DFT results

amorphous Ga-Zn oxide (Ga:Zn = 5:1), Ga atom (with a share of the trapped electrons; neighbours O at 1.95, 1.97, 2.09 and 2.24 Å; nearest metal Zn at 2.34 Å; 3.68 Å from the defect) at interstitial H (charge -1; as a hydroxyl; nearest metals Zn at 2.5 Å, Ga at 2.5 Å, Zn at 2.6 Å, Ga at 2.8 Å and Ga at 3.0 Å) by HSE06 on r2SCAN geometries (remark: such values missed their lab check; a learned potential made the glass; metals trap two of the electrons) → gallium-71 quadrupolar coupling C_Q -30.4 MHz, asymmetry η_Q of the quadrupole coupling tensor 0.28
amorphous In-Ga-O with In:Ga = 1:5, Ga atom (bonded to 4 O; 3.78 Å from the defect) at interstitial H (charge -1; as a hydroxyl; nearest metals Ga at 2.4 Å, Ga at 2.5 Å, Ga at 2.5 Å, Ga at 2.7 Å and Ga at 2.8 Å) by HSE06 on r2SCAN geometries (remark: such values missed their lab check; a learned potential made the glass; metals trap two of the electrons, and in HSE06 such forms are almost never as stable as charge +1) → gallium-71 quadrupolar coupling C_Q 26.5 MHz